DFT results

Crystal  Symmetry  Case  Functional  Remark  Result
rock-salt BaSe  Fm-3m  +1.6% biaxial strain in the (001) plane  PBE  -  strain energy 4.468 meV per atom; direction-averaged in-plane stress σ_ip (positive for tension) 1.289 GPa
WSSe  -  ultrathin sheet, biaxial strain ε_∥ = -1.6%  PET-MAD-S 1.6 (machine-learned potential)  -  strain energy 8.071 meV per atom; average in-plane stress (tensile positive) -2.676 N/m
otavite (CdCO3)  R-3c  -3.6% biaxial strain in the (10-10) plane, other dimensions held  PBE  -  strain energy 22.69 meV per atom; direction-averaged in-plane stress σ_ip (positive for tension) -8.651 GPa
VTiHf₂O₈  Pm  +2.25% biaxial (010) strain at constant perpendicular cell length  PBEsol  doubtful  strain energy 14.26 meV per atom
In₂GeSiO₇  Cm  +2.4% biaxial strain parallel to (001)  SevenNet-0 (machine-learned potential)  -  strain energy 7.367 meV per atom; direction-averaged in-plane stress σ_ip (positive for tension) 3.777 GPa
ordered W₀.₇₅Mo₀.₂₅Se₁.₅Te₀.₅  P3m1  +1.5% biaxial strain parallel to (0001)  MACE-MPA-0+D3(BJ) (machine-learned potential)  -  strain energy 5.130 meV per atom; direction-averaged in-plane stress σ_ip (positive for tension) 2.523 GPa
ordered In₀.₅Ga₀.₅Sb  P3m1  -1% biaxial strain parallel to (0001)  PBE  -  strain energy 1.900 meV per atom; direction-averaged in-plane stress σ_ip (positive for tension) -0.926 GPa
GeSi2  P-3m1  +2% biaxial strain in the (0001) plane  SevenNet-0 (machine-learned potential)  -  strain energy 7.579 meV per atom; direction-averaged in-plane stress σ_ip (positive for tension) 2.776 GPa
GaBAsP  R3m  uniaxially strained by -0.75% along [11̄00]  rev-vdW-DF2  -  strain energy 0.532 meV per atom; uniaxial stress σ (positive in tension) -1.326 GPa
Sc₂GeSiO₇  Cm  +1.5% biaxial strain parallel to (001)  PBEsol  -  strain energy 2.887 meV per atom; direction-averaged in-plane stress σ_ip (positive for tension) 2.801 GPa
tetragonal SrTiO3  I4/mcm  +3% uniaxial strain along [001], other dimensions held  PET-OMat-S (machine-learned potential)  -  strain energy 9.517 meV per atom; uniaxial stress σ (positive in tension) 7.929 GPa
MgZnO2  R3m  -1.2% biaxial strain in the (0001) plane  r2SCAN  -  strain energy 2.878 meV per atom; direction-averaged in-plane stress σ_ip (positive for tension) -3.284 GPa
WNbCN  P3m1  +2.4% biaxial (0001) strain at constant perpendicular cell length  PBE  doubtful  strain energy 27.37 meV per atom
vacancy-ordered double perovskite Cs2SnCl6  Fm-3m  +2.4% biaxial strain in the (001) plane  PBEsol  -  strain energy 1.779 meV per atom; direction-averaged in-plane stress σ_ip (positive for tension) 0.362 GPa
Cd₂MgTe₃  P3m1  +2% biaxial strain parallel to (0001)  PET-OMat-S+D3(BJ) (machine-learned potential)  -  strain energy 5.399 meV per atom; direction-averaged in-plane stress σ_ip (positive for tension) 1.298 GPa
ZrMo2O8  -  sheet, +1% biaxial strain in its plane  CHGNet 0.3.0+D3(BJ) (machine-learned potential)  -  strain energy 0.911 meV per atom; average in-plane stress (tensile positive) 0.543 N/m